DFT results

| crystal | system | method | remark | activation energy of diffusion, formation plus migration (along [010], stoichiometric crystal at 300 °C) [eV] | activation energy of diffusion, formation plus migration (across [010], stoichiometric crystal at 300 °C) [eV] |
|---|---|---|---|---|---|
| vacant Si site on the (103) surface of C11b-phase MoSi2 with mixed Mo/Si termination | unreconstructed surface | RPBE | the same calculation in r2SCAN missed its lab check on pure metals' adatoms; this ideal face wouldn't be stable in equilibrium; may not be converged with the cell's size | 2.16 | 2.96 |